Formula, Space group, Case, Theory, Remark, Result
Ir ad-cluster of 3 atoms on Pt(111), -, energetically best mounded or standing shape, r²SCAN+rVV10, -, shortest Ir-Ir distance in the cluster 2.34 Å; minimum distance to surface Pt atoms 2.48 Å; cluster net charge from Bader analysis 0.27 e; net Hirshfeld spin moment of the cluster 2.1 Bohr magnetons; cluster/support interaction energy with the isolated cluster kept at its adsorbed geometry (positive for attraction) 8.38 eV
amorphous SiO₂ with 4.1×10¹⁴ OH/cm², -, "bis(cyclopentadienyl)ruthenium adsorbed on a full inhibitor layer of acetic acid (bound by AcOH + OH* → C2H3O2* + H2O; 3.4 per nm²), less one molecule per cell,, lateral cell area 1.45 nm², under 10 Pa of gas", transition-state theory on ωB97M-V//r²SCAN+rVV10, not checked against measurements; one patch of a glass that a learned potential made; the slab has a lower form; with estimated vibrations, "log10 of the equilibrium fractional coverage by the intact molecule at 250 °C, ignoring reactions -6.5"
hcp Ru(0001) / Ti-terminated Mn5Si3-type Ti5Si3(10-10) junction, -, "stack order bottom → top, 17:3 coincidence-lattice match, strained by at most 2.5%, twist angle 13° between consecutive crystals' close-packed rows", LAK + Landauer transport, the same calculation in r2SCAN missed its lab check on sharp joins of pure metals; an idealized interface, specific resistance 2.77 fΩ m²; mean electron reflection probability for incidence from the lower Ru 87.5 %; mean interface reflection probability for electrons from the upper Ti₅Si₃ 28.6 %; Landauer conductance per unit area 0.2096 ×10¹⁵ S/m²
Al₀.₇₅Sc₀.₂₅N in the NaCl (B1) structure containing 2.08% calcium and 2.08% zirconium on the metal sites, -, "fully relaxed, single Al₃₄Sc₁₂ZrCaN₄₈ SQS", r²SCAN, the same calculation in r2SCAN+rVV10 missed its lab check, total energy relative to the wurtzite structure 211.5 meV per formula unit
adsorbate-free TiN(100) versus a-Si₃N₄ with coverages of 4.3 NH₂ nm⁻² and 4.3 NH nm⁻², -, "initial uptake of tricarbonyl(1,3-cyclohexadiene)ruthenium after the inhibitor bis(dimethylamino)dimethylsilane (100 Pa; a layer with a one-molecule gap in each cell wherever it stays), at 10 Pa precursor", transition-state theory on optB88-vdW//r²SCAN+rVV10 (no better than guessing on published processes), "r2SCAN+rVV10 missed its lab check on sticking probabilities; first steps on ideal surfaces, not a film's selectivity; one patch of a glass that a learned potential made; the slab has a lower form; this approach missed its lab check on selectivity; uptake on TiN(100) is rough", "lg of the uptake rate on TiN(100) relative to that on Si₃N₄, at 250 °C 9.0"
Nb, Im-3m, "interstitial H, under 1 bar of H2, if no compound forms", PBEsol on rescaled r²SCAN geometries, "beyond the dilute limit, so only a formal value", "log₁₀ c_eq (dissolved H atoms per host atom, T = 100 °C) 3.8; log₁₀ c_eq (dissolved H atoms per host atom, T = 400 °C) 0.8; log₁₀ c_eq (dissolved H atoms per host atom, T = 800 °C) -0.5"
amorphous InGaZnO4 of low density (4.75 g/cm³), -, "In atom (bonded to 5 O; to 6 O without the defect; 2.72 Å from the defect) at an O vacancy holding one H (charge +1; as H on metal; the missing O was bonded to 2 In and 1 Ga; nearest metals Ga at 1.8 Å, In at 2.3 Å, In at 2.7 Å, Zn at 3.2 Å and In at 3.5 Å)", r²SCAN, "such values missed their lab check, which had only other elements; a learned potential made the glass", QCC C_Q for In-115 311 MHz; η_Q 0.39
the reaction Al(CH3CH(CH3)O)(CH3)2* → Al(CH3)2* + CH3CH(CH3)O* on Al-terminated γ-TiAl(110), -, -, r²SCAN+rVV10//rev-vdW-DF2, this method puts whole depositions too far uphill; the slab's lower magnetic state isn't used, Δ_rE for separately adsorbed species 0.60 eV
H-decorated B_Si near the (001) Si–SiO₂ interface, -, "z = 3.7 Å into Si, with z = 0 at interface 1", HISS, one site in one model; one charge is only metastable; the passivant doesn't stay bonded at the defect; its depth differs with its charge; the same calculation in HSE06 missed its lab check, energy of the 0/-1 charge transition level above the valence-band maximum of silicon 1.58 eV; energy of the -1/-2 charge transition level above the valence-band maximum of silicon 1.82 eV
the gas-phase reaction N2 → 2 N, -, -, ωB97M(2)//PBE0-D3(BJ), not checked against measurements, enthalpy of reaction at 298 K 934.4 kJ mol⁻¹
O monovacancy close to the am-Al₂O₃/beta-Ga₂O₃(2̄01) heterointerface, -, "0.7 Å from interface 2 in a-Al₂O₃, coordinated by 2 Al and 2 Ga", HISS, one site in one model; a metastable level in HSE06; the same calculation in HSE06 missed its lab check, charge transition level (CTL) +1/0 with the β-Ga₂O₃ VBM set to zero 4.46 eV
monoclinic HfZrO₄, Pc, "complex of a vacant O site and Si incorporated on the Hf sublattice, polar orthorhombic phase, Hf and Zr in alternate (001) planes, charge +2, on the O site with 2 Hf at 2.04 to 2.14 Å and 1 Zr at 2.17 Å, atom: Hf with 6 O at 2.05 to 2.17 Å, 2.3 Å from the defect", HSE06 ΔSCF on r²SCAN geometries, "such values missed their lab check, which had only other elements; the frozen core may make Hf's shifts 10 to 20% too large", Hf 4f BE shift vs. pristine crystal 0.51 eV